* MnPtO3 (R-3): GGA-PBEsol CBM effective mass 2.25 m_e